Simulation summary

HSE06 on r2SCAN geometries predicts that an In atom (bonded to 5 O; 2.94 Å from the defect) at interstitial H (charge -1; as a hydroxyl; nearest metals In at 2.6 Å, In at 2.7 Å, In at 2.7 Å, In at 2.9 Å and In at 2.9 Å) in amorphous In2O3 (a-In2O3) (remark: such values missed their lab check, which had only other elements; a learned potential made the glass; metals trap two of the electrons, and in HSE06 such forms are almost never as stable as charge +1; includes a lasting rearrangement of the glass) has a quadrupole coupling C_Q of ¹¹⁵In of -164 MHz.